Simulation summary

With PET-OMat-S (machine-learned potential), we obtain for NbFe3Te4 (P-43m) a lowest ω$_{opt}$(Γ) (< 0 if imaginary) of 23.25 1/cm.

With LDA, we obtain for PdPtCo$_2$ (P4/nmm) a lowest ω$_{opt}$(Γ) (< 0 if imaginary) of 60.94 1/cm.

With PET-OMat-S (machine-learned potential), we obtain for Ni8AgSn3 (P-6m2) a lowest ω$_{opt}$(Γ) (< 0 if imaginary) of -49.87 1/cm.

Calculations on PdRb$_2$H$_6$ (Fm$\bar{3}$m) with PET-OMat-S+D3(BJ) (machine-learned potential) yield a lowest ω$_{opt}$(Γ) (< 0 if imaginary) of 77.51 1/cm.